Computed values

| Compound | Space group | Functional | Electronic DOS in a window of about ±0.2 eV centered on the Fermi energy [states/eV per atom] | Mean Fermi speed [10⁵ m/s] | Hill-averaged shear modulus G_H [GPa] | Polycrystalline Young's modulus (Hill) [GPa] | Elastic stiffness c11 [GPa] | Elastic stiffness c12 [GPa] |
|---|---|---|---|---|---|---|---|---|
| SnAuAg | F-43m | DFT (PBEsol) | 0.369 | 11.12 | 6.79 | 19.87 | 95.30 | 87.27 |